LDA gives the 4H-Ge (0001) surface (6.6 Å thick hydrogen-passivated film) a valence band maximum below the vacuum level of 4.71 eV.
PBEsol gives the C1 Ge1 Si2 (100) surface in Pmn21 (t_film = 8.4 Å) a valence band maximum below the vacuum level of 4.88 eV.